Simulation summary

compound & system & functional & remark & transition level above valence band of amorphous HfO2 (+1/-1) [eV] \\
\hline
V_O + Cl near the interface of a-HfO$_2$ on a-SiO$_2$ & 1.2 Å into the amorphous HfO2 from interface 1 & TASK & one site in one model; the glass itself may hold the carrier; includes a wider rearrangement of the stack; the same calculation in HSE06 missed its lab check & 4.56 \\